Calculated properties

Within HSE06-D3(BJ)//r2SCAN+rVV10, the reaction Zr(OiPr)* + F* + iPrOH(g) → Zr(OiPr)2* + HF(g) at the added Zr atom (originally bonded to 6 F) on β-ZrF4(100) bearing one additional ZrF4 unit (1.54 nm² supercell) (remark: not checked against measurements; a state may be metastable) is found to have a reaction energy for uptake of the ligand of -0.11 eV.

Within LAK on r2SCAN geometries, an O atom (bonded to 1 In and 3 Zn; 2.97 Å from the defect) at an O vacancy holding one H (charge +1; as H on metal; the missing O was bonded to 2 In and 2 Zn; nearest metals Zn at 1.8 Å, In at 2.2 Å, In at 2.2 Å, Zn at 2.9 Å and Zn at 3.5 Å) in amorphous phase of In-Ga-Zn-O with 5:1:3 cation stoichiometry (remark: such values missed their lab check; a learned potential made the glass) is found to have a ¹⁷O quadrupole coupling C_Q (eQV_zz/h) of 3.25 MHz.